Cu(P(CH3)3)(acac)/Si2H6 thermal ALD of Cu on Cu(111), doses: 10 Pa for 2 s then 100 Pa for 10 s, with 5 s purges, acac: acetylacetonate | a mean-field microkinetic model on rev-vdW-DF2 (worse than guessing on published processes) (remark: this model missed its lab check; the model has no sink for the precursor's carbon, so any that stays limits growth; unlimited, CVD-like growth from an endless supply of gas, with solid SiO2 favoured; not yet steady) | net Cu growth per cycle at 100 °C: 18000 atoms/nm²